PbHgZn2S4 [R3m, #160]
functional: DFT-PBEsol
hole effective mass (harmonic mean over directions): 0.512 m₀

CsHgBiF6 [P3, #143]
functional: DFT-r2SCAN
hole effective mass (harmonic mean over directions): 2.338 m₀
elastic constant C11: 73.95 GPa
elastic constant C12: 41.97 GPa
elastic constant C13: 36.97 GPa
elastic constant C33: 114.7 GPa

RbIrSe2 [R3m, #160]
functional: DFT-r2SCAN
hole effective mass (harmonic mean over directions): 0.919 m₀

SrZnO2 [R-3m, #166]
functional: r2SCAN+D4
hole effective mass (harmonic mean over directions): 1.388 m₀

RaSnCl6 [R-3, #148]
functional: rev-vdW-DF2
hole effective mass (harmonic mean over directions): 2.011 m₀

ScYSe3 [P2_1/m, #11]
functional: TASK
hole effective mass (harmonic mean over directions): 0.698 m₀

MgZn2WN4 [I-42m, #121]
functional: DFT-PBEsol
remark: doubtful
hole effective mass (harmonic mean over directions): 0.883 m₀

LaHgPO [P4/nmm]
functional: DFT (LDA)
remark: doubtful: the gap is so narrow that the bands may be inverted
hole effective mass (harmonic mean over directions): 0.289 m₀